{"formula": "atomic Cl adsorbate on Si-terminated tetragonal WSi₂(112) with a preadsorbed CH₃ density of 4.8 per nm²", "case": "A = 1.24 nm²", "xc": "RPBE//rev-vdW-DF2", "remark": "the same calculation in rev-vdW-DF2 missed its lab check on clean surfaces", "adsorption energy (negative if bound) [eV]": -2.23, "change in adsorption energy from the clean surface (positive if weaker) [eV]": 1.26}
{"formula": "tetragonal Ru₂Al₃", "sg": "I4/mmm", "case": "Zr diffusion by exchange with a vacancy, Al-substitutional, in a pair with V_Al, rich limits at Δμ_i = 0 or zero vacancy formation energy, whichever is reached first, without other compounds", "xc": "r2SCAN meta-GGA", "remark": "this method missed its lab check; a lower, disordered structure isn't counted; an upper bound; diffusion in real samples may be far faster", "activation energy of diffusion with equilibrium vacancies (Ru-rich) [eV]": 3.47, "activation energy of diffusion with equilibrium vacancies (Al-rich) [eV]": 4.74}
{"formula": "a 4-atom Pt cluster on bare RuAl(110)", "case": "lowest flat-lying form", "xc": "DFT (PBEsol)", "shortest Pt-Pt distance within the cluster [Å]": 2.61, "shortest distance to a surface Al atom [Å]": 2.40, "net Bader charge on the cluster [e]": -3.38, "net Hirshfeld spin moment on the cluster [μB]": 0.0, "adhesion energy against the free cluster frozen in this shape (positive if bound) [eV]": 15.40}
{"formula": "m-HfO₂", "case": "Sc_Hf–V_O, charge 0, spin 1/2, on the O site with 3 Hf at a mean 2.08 Å, about C1 symmetry, nucleus: Sc with 6 O at 2.05 to 2.23 Å, part of the defect, 4.1 Å from the atom with the most spin", "xc": "HSE06 hybrid DFT", "remark": "not checked against measurements", "quadrupole coupling eQVzz/h of ⁴⁵Sc [MHz]": -29.0, "field-gradient asymmetry η": 0.28}
{"formula": "a Ga vacancy near the interface of Al2SiO5 on GaN(0001)", "case": "3.5 Å into the GaN from interface 1, the Ga face, (0001), of GaN against Al2SiO5, at a site bonded to 4 N", "xc": "HSE06 hybrid DFT", "remark": "one site in one model; a metastable level; this method missed its lab check", "transition level above valence band of amorphous Al2SiO5 (-1/-2) [eV]": 2.65, "transition level below conduction band of amorphous Al2SiO5 (-1/-2) [eV]": 3.06}
{"formula": "organosilicate glass (SiCOH) with CH2 as a quarter of its bridges (modelled as Si32C16O48H32)", "case": "reaction Si-C + CH3OH → Si-OCH3 + H-C of one molecule with one Si-C bond, at one 1.84 Å bond picked for a low product, with the attacked Si bonded to 3 O and 1 C, and the leaving C to 2 H and 2 Si at angles of 106°, 111° and 117° to the bond", "xc": "r²SCAN+rVV10", "remark": "not checked against measurements; the glass is a bond-switching model", "energy of the molecule beside the bond before it reacts (relative to the free gas and the empty glass) [eV]": -0.69}
{"formula": "Fe at the Σ3 (111)[1-10] symmetric tilt grain boundary in fcc Cu", "case": "one solute atom per 0.66 nm²", "xc": "DFT (PBEsol)", "remark": "only its sign in r2SCAN was checked against measurements", "Rice-Wang change in the work of separation per solute atom (negative if embrittling) (solute at its most stable site on either fracture surface) [eV]": 0.02}
{"formula": "clean Al0.25Ga0.75N(0001) with N adatoms", "case": "reaction 2 N (adatoms) → N2(g) (desorption of a group V dimer) at two adatoms in neighbouring hollows (bare N and bare N), not counting the cost of moving one adatom there from the 2×2 pattern, 1.04 nm² cell", "xc": "rev-vdW-DF2//r²SCAN+rVV10", "remark": "not checked against measurements; a higher saddle may lie on the way; a spin crossing wasn't calculated; its electronic state is in doubt; one random arrangement of the alloy", "activation barrier [eV]": 2.27}